Simulation summary

## Sc2CrF8 (space group C2/m), (110) surface, 15.3 Å film
PBEsol+U results
ionization energy: 6.76 eV

## sodium lithium telluride (NaLiTe) (space group Pnma), (010) slab, 9.1 Å thin film
TPSS results
ionization energy: 4.62 eV

## ZrS<sub>2</sub>Br<sub>2</sub>, Cl<sub>Br</sub> defect in a sheet, dopant: Cl, 25%
HISS results
remark: doubtful: the result may have an error that comes from the set-up or the analysis
ionization energy: 7.19 eV

## Ga<sub>2</sub>PSb (010) surface (space group Cm), 4.1 Å thin film
HSE06 results
ionization energy: 5.55 eV

## Sb<sub>6</sub>Se<sub>2</sub>Te<sub>7</sub> (space group Cm), atomically thin sheet, 2-layer
rVV10 results
remark: doubtful
ionization energy: 4.97 eV

## Mo2STe3 (space group C2/m), sheet, 2 layers
rVV10 results
ionization energy: 4.43 eV

## rubidium vanadium chloride (RbVCl<sub>6</sub>) (space group C2/m), (010) slab, 6.9 Å thin film
r2SCAN results
ionization energy: 7.45 eV

## GaAl<sub>2</sub>PAs<sub>2</sub> (010) surface (space group Imm2), 5.9 Å thin film
revTPSS results
ionization energy: 5.42 eV

## scandium indium sulfide (ScInS<sub>2</sub>) (space group P6<sub>3</sub>/mmc), (11-20) slab, 9.2 Å thin film
r2SCAN results
ionization energy: 4.33 eV

## lithium barium copper phosphide (LiBa<sub>2</sub>CuP<sub>2</sub>) (space group P-6m2), (11-20) slab, 6.4 Å thin film
HISS results
ionization energy: 3.36 eV

## LaH<sub>2</sub>Cl (space group R-3m), atomically thin sheet, 3-layer
rVV10 results
ionization energy: 6.42 eV

## ZnPSeS<sub>2</sub> (space group C2/m), atomically thin sheet, 2-layer
HSE06+D3 results
ionization energy: 6.49 eV

## HgAsP (11-20) surface (space group R3m), 7.0 Å thin film
v2-sregTM results
ionization energy: 4.84 eV

## cesium silver selenide (CsAg<sub>3</sub>Se<sub>2</sub>) (space group C2/m), (100) slab, 22.8 Å thin film
r2SCAN results
ionization energy: 3.93 eV

## Zn<sub>2</sub>MgSSe<sub>2</sub> (100) surface (space group I-4m2), 4.0 Å thin film
HSE03 results
ionization energy: 6.55 eV

## Zn<sub>3</sub>Se<sub>2</sub>Te (010) surface (space group Cc), 18.4 Å thin film
r2SCAN+D4 results
ionization energy: 5.71 eV